DFT results

PBEsol gives Ga2Au2Ba (I4/mmm) a volume of 22 Å³ per atom.

r2SCAN gives a Ta-on-Ni substitution (Ta_Ni) in In3Ni2 (P-3m1) (1 in 12) (remark: doubtful) a substitution energy of 2.2 eV.

PBEsol predicts that TiCoPtAl (I-4m2) has a volume of 13 Å³ per atom.

HSE06 gives a neutral Ni vacancy (V_Ni) in Al3NiMg2 (P63/mmc) (36-atom cell, from the pure elements) (remark: doubtful: it includes the strain energy of another functional's geometry) a defect formation energy of 2.5 eV.

HISS predicts that a sheet of PbBi2Po4 (R-3m) (2 layers) has a theoretical smallest direct gap of 0.638 eV and a hole mass (harmonic mean over directions) of 0.342 m_e.

r2SCAN predicts that Ni3Co(100) surface (Imm2) (3.7 Å film) has a work function of 4.3 eV.

PBEsol gives CrNb4N5(100) surface (I4/m) (10.3 Å film) a density of states within about 0.2 eV of the Fermi level of 0.451 states/eV per atom, a spin polarisation near the Fermi level of 13.62 % and a largest spin moment on one atom of 2.364 μB.

HSE06 gives CaSr3Ge2O8 (Amm2) a volume of 13 Å³ per atom.

PBEsol gives Ni8PtCo4(110) surface (C2/m) (9.6 Å film) a work function of 4.7 eV.

EAM (force field) predicts that PdNi3PtZr (R3m) (remark: doubtful: the cell and its end members may not have kept one structure) has an energy of mixing from ZrPtNi4 and ZrPtPd4 in the F-43m structure of 65.25 meV/atom.

PBEsol gives a neutral Tl vacancy (V_Tl) (site 1 of 2) in TlMg2 (P31m) (54-atom cell) a density of states within about 0.4 eV of the Fermi level of 0.390 states/eV per atom.

MACE-MPA-0 (machine-learned potential) gives a (001)-oriented surface of marrite (PbAgAsS3) (3.6 Å film) a surface energy of 0.2 J/m².